Calculated properties

We ran DD-r2SCAN on the F_O–Sn_Si pair in α-quartz SiO2 (energetically preferred configuration in each charge state) (remark: not checked against measurements) and found that its relaxation volume (charge +1, Fermi level at the valence band top) is 6.3 Å³, its relaxation volume (charge +1, Fermi level at the conduction band bottom) is 27.0 Å³, its slope of the formation energy with tensile biaxial strain in the (001) plane (charge +1, Fermi level at the valence band top) is -27 meV/%, its slope of the formation energy with tensile strain under uniaxial stress along [100] (charge +1, Fermi level at the valence band top, minimum over orientations) is -68 meV/% and its slope of the formation energy with tensile strain under uniaxial stress along [100] (charge +1, Fermi level at the valence band top, maximum over orientations) is 59 meV/%.

We ran rev-vdW-DF2 on a 5-atom Zn cluster on bare Si(100), with buckled dimers (p(2×2)) (lowest form found, unreacted with the surface) (remark: the same calculation in r2SCAN+rVV10 missed its lab check) and found that its binding energy per atom against isolated adatoms (positive if bound) is 0.12 eV, its energy to detach one atom as an isolated adatom is 0.42 eV, its energy per atom relative to the bulk metal is -0.09 eV, its binding energy per atom against free atoms (positive if bound) is 1.19 eV and its energy to split into adsorbed clusters of 3 and 2 atoms is 0.55 eV.

We ran DD-PBE0 on HSE06 geometries on In on Ga's site next to a vacancy of Ga in β-Ga2O3 (C2/m) (charge -1, spin 1, on the Ga site with 4 O at a mean 1.84 Å and the Ga site with 6 O at a mean 2.00 Å, about Cs symmetry, nucleus: O with 4 Ga at 1.87 to 2.09 Å, 2.74 Å from the atom with the most spin, mean of 2 alike) and found that its isotropic ¹⁷O hyperfine coupling a is -2.33 MHz, its axial ¹⁷O hyperfine coupling b (A∥ = a + 2b) is -2.29 MHz, its quadrupole coupling eQVzz/h of ¹⁷O is -2.16 MHz and its net spin on the atom (in its Voronoi cell) is 0.023 electrons.

We ran r2SCAN+rVV10 on an O atom (in C11H20O2; bonded to C, and to Si of the surface; accepting an H bond from O) of reacted 2,2,6,6-tetramethyl-3,5-heptanedione (enol) (inserted into a surface Si-N bond) on amorphous Si3N4 surface with 4.3 NH2 and 4.3 NH groups per nm² (adsorbate coverage of 0.43 per nm²) (remark: one small patch, and a learned potential made the glass; the surface is metastable, as it has a lower form; other products may be lower) and found that its bond length O-C is 1.45 Å, its bond length O-Si (to the surface) is 1.66 Å, its hydrogen-bond length from H to its acceptor (accepted from O) is 1.71 Å and its height above the adsorbate-free surface's top heavy atom is -0.2 Å.

When the reaction Zr* + 4 F* + 3 Hdmae(g) → Zr vacancy + ZrF(dmae)3(g) + 3 HF(g) (dmae = 2-dimethylaminoethoxide) at a top Zr atom (originally bonded to 6 F; already out on the surface, 6.4 Å from its lattice site) on fluorinated m-ZrO2(-111) with 18.0 F/nm² (restructured surface, 1.33 nm² supercell) is calculated with rev-vdW-DF2//r2SCAN+rVV10 (remark: r2SCAN+rVV10 missed its lab check on which materials etch; the surface has many rebuilt forms, and lower ones may exist; the surface is metastable, as it has a lower form), the overall reaction energy per atom removed is 2.25 eV.

When the point defect Tc_Al in 2H-AlN (charge +1, spin 1/2, about Cs symmetry, nucleus: Al with 4 N at 1.86 to 1.95 Å, 2.93 Å from the atom with the most spin) is calculated with r2SCAN on HSE06 geometries, the quadrupole coupling eQVzz/h of ²⁷Al is 7.96 MHz and the net spin on the atom (in its Voronoi cell) is 0.011 electrons.

When the homogeneous gas-phase silylation step SnCl2 + SiH2Cl2 → Sn(SiHCl2)Cl + HCl is calculated with transition-state theory with Eckart tunneling on ωB97M-V//ωB97X-D3(BJ) (remark: not checked against measurements), the log10 of the reaction probability per collision (100 °C, high-pressure limit) is -24.9, the log10 of the reaction probability per collision (200 °C, high-pressure limit) is -20.8, the log10 of the reaction probability per collision (300 °C, high-pressure limit) is -18.0 and the log10 of the reaction probability per collision (400 °C, high-pressure limit) is -16.1.

When an O atom (bonded to 3 Ga; 3.61 Å from the defect) at interstitial H (charge -1; as a hydroxyl; nearest metals Ga at 2.4 Å, Ga at 2.5 Å, Ga at 2.5 Å, Ga at 2.7 Å and Ga at 2.9 Å) in gallium zinc oxide (amorphous, 5 Ga per 1 Zn) is calculated with LAK on r2SCAN geometries (remark: such values missed their lab check; a learned potential made the glass; metals trap two of the electrons; includes a lasting rearrangement of the glass), the quadrupole coupling C_Q of ¹⁷O is 4.76 MHz.

When Co on Ge's site in rutile GeO2 (P42/mnm) (charge -2, spin 3/2, about D2h symmetry, nucleus: O with 2 Ge at 1.81 Å and 1 Co at 2.01 Å, 2.01 Å from the atom with the most spin, mean of 4 alike) is calculated with HSE, the principal ¹⁷O hyperfine value (smallest in size) is -14.7 MHz, the principal ¹⁷O hyperfine value (middle in size) is -15.5 MHz, the principal ¹⁷O hyperfine value (largest in size) is -23.2 MHz and the core-polarization part of the isotropic ¹⁷O hyperfine coupling is 1.53 MHz.

When the Al_Zn–Cu_Zn pair in wurtzite ZnO (P6_3mc) (charge +1, spin 1/2, about Cs symmetry, nucleus: O with 1 Cu at 1.92 Å and 3 Zn at 1.99 Å, 1.92 Å from the atom with the most spin) is calculated with HSE, the net p spin on the atom (in its PAW sphere) is 0.072 electrons.

We ran r²SCAN on the point defect W_Al in rhombohedral perovskite LaAlO3 (remark: the spin is unsure) and found that its local moment on the W atom (charge +1, in its PAW sphere) is 1.49 μB, its local moment on the W atom (charge 0, in its PAW sphere) is 2.17 μB and its local moment on the W atom (charge -1, in its PAW sphere) is 1.49 μB.

When the reaction CoCp(CO)2* → CoCp(CO)* + CO* on Co/Si-terminated CoSi(100) precovered with 5.1 I per nm² (1.56 nm² cell) is calculated with harmonic transition-state theory on rev-vdW-DF2 (remark: this method missed its lab check on clean surfaces' barriers; may be too fast, as any rise to the separated fragments isn't counted), the log10 of the forward rate constant in s⁻¹ (200 °C) is 6.0, the log10 of the forward rate constant in s⁻¹ (300 °C) is 7.1, the log10 of the forward rate constant in s⁻¹ (400 °C) is 8.0 and the log10 of the reaction probability per collision from the gas (300 °C, if the layer doesn't block it) is -7.7.

When a Ga atom (bonded to 4 O; 3.77 Å from the defect) at interstitial H (charge +1; as a hydroxyl; nearest metals Zn at 2.3 Å, In at 2.6 Å, Ga at 2.8 Å, Zn at 2.9 Å and Ga at 2.9 Å) in amorphous indium gallium zinc oxide with an atomic ratio of In:Ga:Zn = 1:3:2 is calculated with LAK on r2SCAN geometries (remark: such values missed their lab check; a learned potential made the glass; includes a lasting rearrangement of the glass), the quadrupole coupling C_Q of ⁷¹Ga is -8.8 MHz.

When O-vacancy defect near the interface of an amorphous La2O3 film on amorphous HfO2 (z = 0.5 Å into a-HfO2 (z = 0 at interface 1), bonding neighbors: 2 Hf, 2 La) is calculated with TASK (remark: one site in one model; a lower structure may be missing; the same calculation in HSE06 missed its lab check), the transition level above valence band of amorphous La2O3 (+2/+1) is 3.18 eV.

When the elementary step Ir(cyclo[CCH2CH2CHCHCH2CH2CH])(EtCp)(ads) → Ir(EtCp)(ads) + cyclo[CCH2CH2CHCHCH2CH2CH](ads) on Ir(111) is calculated with harmonic transition-state theory on RPBE//rev-vdW-DF2 (remark: an adsorbate's ring lies on the surface, and has nearly left its metal; no saddle was found on the path), the log10 of the forward rate constant in s⁻¹ (200 °C) is 1.2, the log10 of the forward rate constant in s⁻¹ (300 °C) is 3.6 and the log10 of the forward rate constant in s⁻¹ (400 °C) is 5.3.

We ran r2SCAN + Landauer transport on substitutional Mn on Ti sites at the (101) twin boundary in C54 TiSi2 (2.49 solute atoms nm⁻², cell setting with a shortest and c longest) (remark: this method missed its lab check on pure metals' clean boundaries; what a magnetic solute adds depends strongly on the functional; the functionals differ on the solute's moment; may not be converged) and found that its specific resistance of one spin channel alone (spin up) is 6.89 fΩ m² and its specific resistance of one spin channel alone (spin down) is 2.88 fΩ m².

When polar orthorhombic HfO2 (space group Pca2_1) with 3.12% of the cations replaced by Ca and 3.12% by Mo (fully relaxed, single Hf30CaMoO64 SQS) is calculated with r²SCAN (remark: not checked against measurements), the Hill bulk modulus is 198 GPa and the Hill shear modulus is 110 GPa.

When P_Si at the coincidence-site-lattice interface between Si-terminated NiSi2(111) and Ti-terminated TiN(111) (lowest-energy site, one solute atom per 0.88 nm², 7:12 surface unit cell match, twist angle 10.9°, TiN strain -2.8% and -2.8%) is calculated with r²SCAN (remark: an idealized interface, with no sites tried inside the TiN), the shortest P-Ni distance from the solute is 2.31 Å, the shortest P-Ti distance from the solute is 2.56 Å, the shortest P-Si distance from the solute is 2.88 Å, the Bader charge of the P solute is -0.96 e and the Voronoi volume of the P solute is 14.5 Å³.

When one Ar atom in vitreous Ta3N5 (at one cell's bottleneck, in a ring of 5 Ta and 5 N atoms, centred 1.68 Å from the nearest atom of the undisturbed glass, closest contact Ar to N 2.50 Å) is calculated with PBE0-D3(BJ) on r2SCAN+rVV10 geometries (remark: not checked against measurements; a learned potential made the glass; bonds of the glass change; a lower path may be missing), the barrier to permeation (highest point of the easiest path through the glass, relative to the free gas) is 4.50 eV and the barrier to diffusion (highest point of the easiest path through the glass, relative to the lowest site) is 4.44 eV.

We ran HSE on the Al_Hf–Ta_Hf pair in monoclinic HfO2 (P2_1/c) (charge +1, spin 1/2, about C1 symmetry, nucleus: O with 1 Al at 1.84 Å and 2 Hf at 2.04 to 2.14 Å, 2.64 Å from the atom with the most spin) (remark: a lower, rearranged state exists) and found that its net p spin on the atom (in its PAW sphere) is 0.037 electrons.

We ran PBEsol on r2SCAN+rVV10 geometries on a t-ZrO2 (101) slab in vacuum (P42/nmc, 6 cation layers) (indexed on a 3.6 × 3.6 × 5.2 Å cell, with 2 H2O taken up on each face, doped with 1 Al for Zr and 1 interstitial H per 45 Å² cell, dopants in the outermost cation layer) (remark: not checked against measurements; sensitive to the arrangement of H) and found that its change on doping in the vacuum-level step (face near the dopants minus far face) is 0.28 eV.

We ran r2SCAN with semicore states on an O atom (bonded to 3 Ga at 1.81 to 2.12 Å) in amorphous indium gallium zinc oxide with an atomic ratio of In:Ga:Zn = 1:4:1 (quenched structure 6, no defects) (remark: such values missed their lab check; a learned potential made the glass) and found that its quadrupole coupling C_Q of ¹⁷O is 5.06 MHz.

We ran PW6B95-D3(BJ)//ωB97X-D3(BJ) on the gas-phase protolysis Hf(N(CH3)2)4 + CH3CH(CH3)OH → Hf(CH3CH(CH3)O)(N(CH3)2)3 + HN(CH3)2 (remark: the same calculation in ωB97M-V missed its lab check on activation energies) and found that its activation enthalpy at 298 K (from separated reactants, singlet path) is -43.7 kJ/mol.

We ran ωB97M-V/SMD//B3LYP-D4 on aqueous-phase scission of the tungsten–oxygen bond in WO2(OH)-OWO2OH (a molecular model for WO3) by H3PO4 (no added explicit water, 1 mol L⁻¹ etchant, pathway initiated by coordination of the incoming group at the metal) (remark: this method missed its lab check; in ωB97M-V/SMD it lies below a neighboring minimum, so is no barrier from that side; includes the metal's uptake of water; the metal may hold too few waters; forms with a further bridge, which can be much lower, were left out) and found that its Gibbs energy of the third transition state relative to the separated reactants (W-O breaks, 25 °C) is 8.4 kJ/mol.